Simulation summary

DFT (PBE) predicts that the (1 0 0) SnHfO₄ surface (space group No. 65) (13.7 Å thick) has a conduction band minimum below the vacuum level of 6.1 eV. HSE06@PBE predicts that the (001) surface of Al4GeO8 (space group C2/m) (22.8 Å film) has a conduction band minimum below the vacuum level of 4.2 eV.